Compound	Symmetry	Functional	Enthalpy of formation [eV/atom]
TaNb2	Cmmm	r2SCAN	0.00